{"formula": "single Cu adatom on Cu(100) with a 3:1 Cu:Mo mixed surface layer", "xc": "transition-state theory on PBEsol", "remark": "not checked against measurements; the added element's arrangement is assumed; the prefactor is assumed, and may be tenfold off", "exchange rate per path with a surface atom at 25 °C [s⁻¹]": 0.033, "exchange rate per path with a surface atom at 100 °C [s⁻¹]": 22, "exchange rate per path with a surface atom at 250 °C [s⁻¹]": 37000, "exchange rate per path with a surface atom at 400 °C [s⁻¹]": 2.3e+06}